Task: estimate the r²SCAN result for diffusion of Ta-site Sn via Ta vacancies in bcc tantalum (path: the lowest for long-range travel) (remark: a rival form or path lies close; the same calculation in PBEsol missed its lab check).
Answer: migration volume ΔV<sub>m</sub> = ∂E<sub>m</sub>/∂P 0.3 Å^3, rate of change of the diffusion barrier with equibiaxial tensile strain in the (110) plane, lowest value over orientations -59 meV/%, strain derivative of the migration barrier for biaxial strain in the (110) plane (tensile positive), maximum over orientations 39 meV/%, minimum strain derivative of the migration barrier over orientations, uniaxial stress along [100] (tensile strain positive) -9 meV/% and max. dE_m/dε over orientations (uniaxial stress ∥ [100], tensile ε > 0) 3 meV/%

Task: estimate the GGA-PBEsol result for migration of the Ag interstitial in monoclinic hafnium oxide (space group P2<sub>1</sub>/c) (path: the lowest for long-range travel, charge +1) (remark: a rival form or path lies close; not checked against measurements).
Answer: migration volume ΔV<sub>m</sub> = ∂E<sub>m</sub>/∂P 5.8 Å^3, strain derivative of the migration barrier for biaxial strain in the (001) plane (tensile positive) -120 meV/% and dE_m/dε (uniaxial stress ∥ [100], tensile ε > 0) -33 meV/%

Task: estimate the r²SCAN result for diffusion of Ti-site Mg via Ti vacancies in α-titanium (space group P6<sub>3</sub>/mmc) (path: the lowest for long-range travel within one plane) (remark: a rival form or path lies close; the same calculation in PBEsol missed its lab check).
Answer: migration volume ΔV<sub>m</sub> = ∂E<sub>m</sub>/∂P -0.8 Å^3, strain derivative of the migration barrier for biaxial strain in the (001) plane (tensile positive) 25 meV/%, minimum strain derivative of the migration barrier over orientations, uniaxial stress along [100] (tensile strain positive) -34 meV/% and max. dE_m/dε over orientations (uniaxial stress ∥ [100], tensile ε > 0) 87 meV/%

Q: What does r²SCAN give for diffusion of Ti-site Au via Ti vacancies in C54 titanium disilicide (path: the lowest for long-range travel along one line) (remark: a rival form or path lies close; not checked against measurements)?
A: The migration volume ΔV<sub>m</sub> = ∂E<sub>m</sub>/∂P is 8.8 Å^3, the strain derivative of the migration barrier for biaxial strain in the (001) plane (tensile positive) is -127 meV/% and the dE_m/dε (uniaxial stress ∥ [100], tensile ε > 0) is -70 meV/%.

Task: estimate the HSE result for diffusion of Zn-site Al via Zn vacancies in wurtzite zinc oxide (space group P6<sub>3</sub>mc) (path: the lowest for long-range travel within one plane, charge -1) (remark: a rival form or path lies close; not checked against measurements).
Answer: migration volume ΔV<sub>m</sub> = ∂E<sub>m</sub>/∂P -5.0 Å^3, strain derivative of the migration barrier for biaxial strain in the (001) plane (tensile positive) 84 meV/%, minimum strain derivative of the migration barrier over orientations, uniaxial stress along [100] (tensile strain positive) -33 meV/% and max. dE_m/dε over orientations (uniaxial stress ∥ [100], tensile ε > 0) 84 meV/%

Task: estimate the r²SCAN result for diffusion of N-site O via N vacancies in delta-titanium nitride (path: the lowest for long-range travel) (remark: a rival form or path lies close; not checked against measurements).
Answer: migration volume ΔV<sub>m</sub> = ∂E<sub>m</sub>/∂P 6.0 Å^3, rate of change of the diffusion barrier with equibiaxial tensile strain in the (001) plane, lowest value over orientations -238 meV/%, strain derivative of the migration barrier for biaxial strain in the (001) plane (tensile positive), maximum over orientations -123 meV/%, minimum strain derivative of the migration barrier over orientations, uniaxial stress along [100] (tensile strain positive) -113 meV/% and max. dE_m/dε over orientations (uniaxial stress ∥ [100], tensile ε > 0) -18 meV/%

Task: estimate the r²SCAN result for Mn migration by the interstitial mechanism in wurtzite GaN (space group P63mc) (path: the lowest for long-range travel within one plane, charge +2) (remark: a rival form or path lies close; not checked against measurements).
Answer: migration volume ΔV<sub>m</sub> = ∂E<sub>m</sub>/∂P 4.5 Å^3

Task: estimate the r²SCAN result for migration of the Au interstitial in cubic diamond (carbon) (path: the lowest for long-range travel, charge -1) (remark: this method missed its lab check).
Answer: migration volume ΔV<sub>m</sub> = ∂E<sub>m</sub>/∂P 1.3 Å^3, rate of change of the diffusion barrier with equibiaxial tensile strain in the (001) plane, lowest value over orientations -119 meV/%, strain derivative of the migration barrier for biaxial strain in the (001) plane (tensile positive), maximum over orientations -2 meV/%, minimum strain derivative of the migration barrier over orientations, uniaxial stress along [110] (tensile strain positive) -442 meV/% and max. dE_m/dε over orientations (uniaxial stress ∥ [110], tensile ε > 0) 372 meV/%

Task: estimate the GGA-PBEsol result for migration of the Cu interstitial in rhombohedral lanthanum aluminate (space group R-3c) (path: the lowest for long-range travel, charge +2) (remark: rough, as the host's stress is far from linear; depends on the cell's size; not checked against measurements).
Answer: migration volume ΔV<sub>m</sub> = ∂E<sub>m</sub>/∂P 4.0 Å^3

Task: estimate the GGA-PBEsol result for diffusion of Zr-site Ta via Zr vacancies in rock-salt zirconium nitride (path: the lowest for long-range travel) (remark: a rival form or path lies close; not checked against measurements).
Answer: migration volume ΔV<sub>m</sub> = ∂E<sub>m</sub>/∂P 8.7 Å^3, rate of change of the diffusion barrier with equibiaxial tensile strain in the (001) plane, lowest value over orientations -373 meV/%, strain derivative of the migration barrier for biaxial strain in the (001) plane (tensile positive), maximum over orientations -169 meV/%, minimum strain derivative of the migration barrier over orientations, uniaxial stress along [100] (tensile strain positive) -156 meV/% and max. dE_m/dε over orientations (uniaxial stress ∥ [100], tensile ε > 0) 15 meV/%

Task: estimate the r²SCAN result for Sn migration by the interstitial mechanism in 4H-SiC (space group P63mc) (path: the lowest for long-range travel within one plane, charge +2) (remark: a rival form or path lies close; not checked against measurements).
Answer: migration volume ΔV<sub>m</sub> = ∂E<sub>m</sub>/∂P 2.3 Å^3, strain derivative of the migration barrier for biaxial strain in the (001) plane (tensile positive) -194 meV/%, minimum strain derivative of the migration barrier over orientations, uniaxial stress along [100] (tensile strain positive) -146 meV/% and max. dE_m/dε over orientations (uniaxial stress ∥ [100], tensile ε > 0) 59 meV/%

Q: What does r²SCAN give for Au migration by the interstitial mechanism in monoclinic ZrO2 (space group P21/c) (path: the lowest for long-range travel within one plane, charge +3) (remark: a rival form or path lies close; not checked against measurements)?
A: The migration volume ΔV<sub>m</sub> = ∂E<sub>m</sub>/∂P is 22.4 Å^3, the strain derivative of the migration barrier for biaxial strain in the (001) plane (tensile positive) is 140 meV/% and the dE_m/dε (uniaxial stress ∥ [100], tensile ε > 0) is -57 meV/%.

Task: estimate the r²SCAN result for Ge migration by the interstitial mechanism in CuAu-I ordered InGaAs2 (space group P-4m2) (an ordered alloy, path: the lowest for long-range travel within one plane, charge +2) (remark: a rival form or path lies close; not checked against measurements).
Answer: migration volume ΔV<sub>m</sub> = ∂E<sub>m</sub>/∂P 3.1 Å^3, strain derivative of the migration barrier for biaxial strain in the (001) plane (tensile positive) -51 meV/%, lower limit over orientations of the change in hopping barrier per unit tensile strain, uniaxially stressed along [100] of the tetragonal cell -89 meV/% and upper limit over orientations of the change in hopping barrier per unit tensile strain, uniaxially stressed along [100] of the tetragonal cell 39 meV/%

Q: What does r²SCAN give for In migration by the vacancy mechanism in hcp Ru (space group P63/mmc) (path: the lowest for long-range travel, on Ru's site, paired with a vacancy of Ru) (remark: a rival form or path lies close; the same calculation in PBEsol missed its lab check)?
A: The migration volume ΔV<sub>m</sub> = ∂E<sub>m</sub>/∂P is 2.8 Å^3, the strain derivative of the migration barrier for biaxial strain in the (001) plane (tensile positive) is -98 meV/%, the minimum strain derivative of the migration barrier over orientations, uniaxial stress along [100] (tensile strain positive) is -73 meV/% and the max. dE_m/dε over orientations (uniaxial stress ∥ [100], tensile ε > 0) is 17 meV/%.

Task: estimate the GGA-PBEsol result for diffusion of Pt-site Mg via Pt vacancies in Pt (platinum) (space group Fm-3m) (path: the lowest for long-range travel) (remark: a rival form or path lies close; this method missed its lab check).
Answer: migration volume ΔV<sub>m</sub> = ∂E<sub>m</sub>/∂P 3.1 Å^3, rate of change of the diffusion barrier with equibiaxial tensile strain in the (111) plane, lowest value over orientations -74 meV/%, strain derivative of the migration barrier for biaxial strain in the (111) plane (tensile positive), maximum over orientations -14 meV/%, minimum strain derivative of the migration barrier over orientations, uniaxial stress along [100] (tensile strain positive) -109 meV/% and max. dE_m/dε over orientations (uniaxial stress ∥ [100], tensile ε > 0) 50 meV/%

Task: estimate the GGA-PBEsol result for migration of the Ga interstitial in α-germanium (path: the lowest for long-range travel, charge +1) (remark: the same calculation in r2SCAN missed its lab check).
Answer: migration volume ΔV<sub>m</sub> = ∂E<sub>m</sub>/∂P 4.8 Å^3, strain derivative of the migration barrier for biaxial strain in the (001) plane (tensile positive) -23 meV/%, minimum strain derivative of the migration barrier over orientations, uniaxial stress along [110] (tensile strain positive) -47 meV/% and max. dE_m/dε over orientations (uniaxial stress ∥ [110], tensile ε > 0) 24 meV/%

Q: What does r²SCAN give for migration of the P interstitial in fluorite calcium fluoride (path: the lowest for long-range travel within one plane, charge -1) (remark: a rival form or path lies close; not checked against measurements)?
A: The migration volume ΔV<sub>m</sub> = ∂E<sub>m</sub>/∂P is -1.9 Å^3, the rate of change of the diffusion barrier with equibiaxial tensile strain in the (001) plane, lowest value over orientations is -96 meV/%, the strain derivative of the migration barrier for biaxial strain in the (001) plane (tensile positive), maximum over orientations is 71 meV/%, the minimum strain derivative of the migration barrier over orientations, uniaxial stress along [110] (tensile strain positive) is -140 meV/% and the max. dE_m/dε over orientations (uniaxial stress ∥ [110], tensile ε > 0) is 89 meV/%.

Q: What does RPBE give for Pd migration by the vacancy mechanism in Rh (space group Fm-3m) (path: the lowest for long-range travel, on Rh's site, paired with a vacancy of Rh) (remark: a rival form or path lies close; the same calculation in PBEsol missed its lab check)?
A: The migration volume ΔV<sub>m</sub> = ∂E<sub>m</sub>/∂P is 3.1 Å^3, the rate of change of the diffusion barrier with equibiaxial tensile strain in the (111) plane, lowest value over orientations is -83 meV/%, the strain derivative of the migration barrier for biaxial strain in the (111) plane (tensile positive), maximum over orientations is -57 meV/%, the minimum strain derivative of the migration barrier over orientations, uniaxial stress along [100] (tensile strain positive) is -120 meV/% and the max. dE_m/dε over orientations (uniaxial stress ∥ [100], tensile ε > 0) is 36 meV/%.

Task: estimate the RPBE result for Mn migration by the vacancy mechanism in fcc Ir (space group Fm-3m) (path: the lowest for long-range travel, on Ir's site, paired with a vacancy of Ir) (remark: a rival form or path lies close; the same calculation in PBEsol missed its lab check).
Answer: migration volume ΔV<sub>m</sub> = ∂E<sub>m</sub>/∂P 2.4 Å^3, rate of change of the diffusion barrier with equibiaxial tensile strain in the (111) plane, lowest value over orientations -121 meV/%, strain derivative of the migration barrier for biaxial strain in the (111) plane (tensile positive), maximum over orientations -48 meV/%, minimum strain derivative of the migration barrier over orientations, uniaxial stress along [100] (tensile strain positive) -134 meV/% and max. dE_m/dε over orientations (uniaxial stress ∥ [100], tensile ε > 0) 34 meV/%

Task: estimate the r²SCAN result for diffusion of Cu-site Ag via Cu vacancies in fcc copper (path: the lowest for long-range travel) (remark: the same calculation in PBEsol missed its lab check).
Answer: migration volume ΔV<sub>m</sub> = ∂E<sub>m</sub>/∂P 1.8 Å^3, rate of change of the diffusion barrier with equibiaxial tensile strain in the (111) plane, lowest value over orientations -31 meV/%, strain derivative of the migration barrier for biaxial strain in the (111) plane (tensile positive), maximum over orientations -15 meV/%, minimum strain derivative of the migration barrier over orientations, uniaxial stress along [100] (tensile strain positive) -61 meV/% and max. dE_m/dε over orientations (uniaxial stress ∥ [100], tensile ε > 0) 33 meV/%

Q: What does HSE give for migration of the Sb interstitial in β-gallium oxide (space group C2/m) (path: the lowest for long-range travel along one line, charge +3) (remark: a rival form or path lies close; not checked against measurements)?
A: The migration volume ΔV<sub>m</sub> = ∂E<sub>m</sub>/∂P is 9.6 Å^3, the strain derivative of the migration barrier for biaxial strain in the (001) plane (tensile positive) is -296 meV/% and the dE_m/dε (uniaxial stress ∥ [100], tensile ε > 0) is -128 meV/%.

Q: What does r²SCAN give for Al migration by the vacancy mechanism in Mo (space group Im-3m) (path: the lowest for long-range travel, on Mo's site, paired with a vacancy of Mo) (remark: a rival form or path lies close; the same calculation in PBEsol missed its lab check)?
A: The migration volume ΔV<sub>m</sub> = ∂E<sub>m</sub>/∂P is -0.2 Å^3, the rate of change of the diffusion barrier with equibiaxial tensile strain in the (110) plane, lowest value over orientations is -51 meV/%, the strain derivative of the migration barrier for biaxial strain in the (110) plane (tensile positive), maximum over orientations is 51 meV/%, the minimum strain derivative of the migration barrier over orientations, uniaxial stress along [100] (tensile strain positive) is -21 meV/% and the max. dE_m/dε over orientations (uniaxial stress ∥ [100], tensile ε > 0) is 13 meV/%.

Task: estimate the RPBE result for migration of the N interstitial in fcc nickel (path: the lowest for long-range travel) (remark: this method missed its lab check).
Answer: migration volume ΔV<sub>m</sub> = ∂E<sub>m</sub>/∂P 2.1 Å^3, rate of change of the diffusion barrier with equibiaxial tensile strain in the (111) plane, lowest value over orientations -150 meV/%, strain derivative of the migration barrier for biaxial strain in the (111) plane (tensile positive), maximum over orientations 5 meV/% and dE_m/dε (uniaxial stress ∥ [100], tensile ε > 0) -7 meV/%

Q: What does r²SCAN give for Au migration by the interstitial mechanism in zinc-blende SiGe (space group F-43m) (an ordered alloy, path: the lowest for long-range travel, charge +1) (remark: a rival form or path lies close; not checked against measurements)?
A: The migration volume ΔV<sub>m</sub> = ∂E<sub>m</sub>/∂P is -3.1 Å^3, the rate of change of the diffusion barrier with equibiaxial tensile strain in the (001) plane, lowest value over orientations is 21 meV/%, the strain derivative of the migration barrier for biaxial strain in the (001) plane (tensile positive), maximum over orientations is 22 meV/%, the minimum strain derivative of the migration barrier over orientations, uniaxial stress along [110] (tensile strain positive) is -8 meV/% and the max. dE_m/dε over orientations (uniaxial stress ∥ [110], tensile ε > 0) is 30 meV/%.